DFT results

When NbTe2 [#194] is calculated with HISS, the calculated E_gap is 0.00 eV. Experiment gives NbTe2 (C2/m) a band gap of 0 eV (a metal, no gap).